Calculated properties

gas-phase silylation Cu(iPr-amd) + Si2Cl6 → Cu(SiCl3) + SiCl3N(C(CH3)(NCH(CH3)2))(CH(CH3)2), iPr-amd: N,N'-diisopropylacetamidinate by ωB97X-D3(BJ) → Cu-Si distance (new bond in the first product) 2.23 Å, Cu-Si Mayer bond order (new bond in the first product) 1.04, Hirshfeld charge on the Cu in the first product 0.30 e, Si-N distance (new bond in the second product) 1.79 Å, Si-N Mayer bond order (new bond in the second product) 1.63, Hirshfeld charge on the Si in the second product 0.36 e